Calculated properties

[r2SCAN+D3(BJ)] V₂MoSe₆ in #12 (remark: doubtful): density of states within about 0.2 eV of the Fermi level = 0.314 states/eV per atom
[r2SCAN+SOC] Hf2Mo3Si4 in P21/c: density of states within about 0.4 eV of the Fermi level = 0.519 states/eV per atom
[DFT-r2SCAN] GdTaO4 in P2/c, Cr substituting for Ta, 1 in 4 (remark: doubtful: it includes the strain energy of another functional's geometry): substitution energy = 5.35 eV
[DFT-PBEsol] Ba3CaMg in Cmcm, (001) surface, 6.2 Å film: surface energy = 0.36 J/m²
[PET-OMat-S (machine-learned potential)] Zr3Ti5Si8 in Pm: shear modulus (Hill average) = 88.06 GPa, Young's modulus (Hill average) = 218.6 GPa, Poisson's ratio (Hill average) = 0.241
[r2SCAN+D3(BJ)-ATM+SOC] LaPtGeSi in #11, (110) surface plane, film thickness 9.0 Å: density of states within about 0.2 eV of the Fermi level = 0.499 states/eV per atom
[DFT-r2SCAN] SrAu₃Zn₂ in #191: density of states within about 0.4 eV of the Fermi level = 0.367 states/eV per atom
[DFT-r2SCAN] Ta₄Nb₅ in #139, (100) surface plane, film thickness 19.7 Å: density of states within about 0.2 eV of the Fermi level = 1.018 states/eV per atom
[DFT-r2SCAN] Sc₂InAlN₄ in #65, Hf on the Sc site (HfSc), 1 in every 8 substituted (remark: doubtful): substitution energy = 0.68 eV
[DFT-r2SCAN] MgCd₂S₂Se in #44, (100) surface plane, film thickness 4.1 Å: computed band gap = 2.79 eV
[DFT-HSE06] ScZnIn in P63mc, neutral Sc vacancy, 36-atom cell: density of states within about 0.4 eV of the Fermi level = 0.334 states/eV per atom
[DFT-PBEsol] CaMg₅Sn₆ in #12: formation energy = -0.26 eV per atom
[TM] U2AsN2 in P-3m1: magnetic moment = 0.58 μB per atom
[DFT (LDA)] Cs₂NaTiCl₆ in #225, (110) surface plane, film thickness 10.9 Å: density of states within about 0.2 eV of the Fermi level = 0.738 states/eV per atom, spin polarisation near the Fermi level = 100 %, largest spin moment on one atom = 1.019 μB
[DFT-PBEsol] Ta3Ge2 in P4/mbm, (100) surface, 10.2 Å film: surface energy = 2.27 J/m²
[r2SCAN+SOC] Hf₂Si in #189: density of states within about 0.4 eV of the Fermi level = 0.483 states/eV per atom
[PBEsol+DMFT] Pd₂CoCuIn₈ in #139: computed band gap = 0.00 eV
[DFT (LDA)] Zr3TiTe8 in R-3m, sheet, 1 layer: work function = 5.10 eV
[r2SCAN+rVV10] Hf₃Te₂ in #139, Au on the Hf site (AuHf) (13-fold site), 1 in every 15 substituted: density of states within about 0.4 eV of the Fermi level = 0.470 states/eV per atom
[PET-OMat-S (machine-learned potential)] Zr₃TiCd₂Au₂ in #11: transverse speed of sound in a polycrystal = 1.996 km/s, elastic Debye temperature = 243.6 K
[DFT-r2SCAN] Y₈GaGe₃Te₄ in #166, neutral Ge on the Te site (GeTe) (site 2 of 2), 32 atoms per supercell: mean outward shift of the defect site's first shell of neighbours = -0.151 Å, largest shift of a host atom = 0.162 Å
[DFT-HSE06] Mg₂ZrRh in #12, neutral vacant Zr site (VZr), 32 atoms per supercell: density of states within about 0.4 eV of the Fermi level = 0.468 states/eV per atom
[r2SCAN+SOC] WRu₄Al₃ in #139, (100) surface plane, film thickness 10.6 Å: work function = 4.88 eV
[OFR2] NbWS₂Se₂ in #8, As on the S site (AsS) (site 3 of 4), 1 in every 8 substituted: density of states within about 0.4 eV of the Fermi level = 0.473 states/eV per atom